Zr4NiBi2 in I4/mcm, (101) surface, 9.2 Å film / r2SCAN / DOS within ~0.2 eV of E_F: 0.910 states/eV per atom
CoIr₂Ru₃ in P3̄m1, (101̄0) facet, t_film = 9.2 Å / r2SCAN / work function Φ: 4.80 eV
MgPbBr4 in P2/m / r2SCAN+D3(BJ) / formation energy: -1.54 eV/atom
ordered GaP₀.₆₂₅Sb₀.₃₇₅ in R3, neutral P self-interstitial (Pᵢ), pure-element reservoirs, 32-atom supercell / TM (remark: doubtful: it includes the strain energy of another functional's geometry) / formation energy: 1.71 eV
Ti6IrCo in I4/mmm / PBEsol / incompressibility: 151 GPa
AlB2-type B₂Zr in P6/mmm, Ga at the Zr position (Ga_Zr), 1 of 8 replaced / LDA (VWN) / DOS within ~0.4 eV of E_F: 0.111 states/eV per atom
ferroelectric LiO₃Ta in R3c, Co at the Ta position (Co_Ta), 1 of 8 replaced / r2SCAN+rVV10 / total spin moment m_s of the cell: 4 Bohr magnetons / highest spin moment of any atom: 2.544 Bohr magnetons
Ag₂In in P6̄m2, neutral Ag monovacancy (V_Ag) (site 3 of 4), in the silver-rich limit, using a cell of 48 atoms / PBEsol / formation energy: 1.10 eV
Zr2NbAg, (110) film, about 7 Å thick, with Au for the outermost Ag / HSE06 / work function Φ: 4.19 eV
HfMoRhZr in P4mm, Ag at the Rh position (Ag_Rh), 1 of 8 replaced / HSE12 / DOS within ~0.4 eV of E_F: 0.540 states/eV per atom
B₂BaO₆V in R3̄ / r2SCANh / calculated HOMO-LUMO gap: 1.912 eV / highest spin moment of any atom: 0.887 Bohr magnetons
CuGaTe₂ in P3m1, (112̄0) facet, t_film = 6.4 Å / r2SCAN / electron affinity (EA): 4.39 eV